ThSi2 (I41/amd): calculated and measured properties

### Density
| source | value | notes |
|---|---|---|
| PBE | 7.76 g/cm³ | calculated |
| PBEsol | 7.99 g/cm³ | calculated |
| r2SCAN | 7.77 g/cm³ | calculated |
| r²SCAN+rVV10 | 7.83 g/cm³ | calculated |
| experiment | 7.79 g/cm³ | α, tetragonal, theoretical density |
| experiment | 7.9 g/cm³ | tetragonal, 298 K |
| experiment | 7.96 g/cm³ | α |
| experiment | 7.908 g/cm³ | tetragonal, X-ray |